{"compound": "rutile TiO2 with 2 Al for Ti and 1 O vacancy in 16 formula units", "system": "lowest arrangement found, (001) film at +1% biaxial strain, space group Cm", "method": "r2SCAN+rVV10", "remark": "not checked against measurements; the rutile cell can't hold a distortion that may lower it", "effective coordination number of Ti": 5.6, "maximum Ti displacement from the ideal position [Å]": 0.38, "maximum O displacement from the ideal position [Å]": 0.17}
{"compound": "Ti:HfO₂ in the non-polar Pbcn phase, 6.25% Ti on cation sites", "system": "epitaxially strained to the (001) plane of the polar phase at -2% biaxial strain, in its own lowest-energy orientation, single Hf₃₀Ti₂O₆₄ SQS", "method": "r2SCAN+rVV10", "effective coordination number of Ti": 5.6, "mean Ti bond length [Å]": 1.963, "effective coordination number of Hf": 5.8, "mean Hf bond length [Å]": 2.075, "effective coordination number of O": 2.9, "mean O bond length [Å]": 2.066}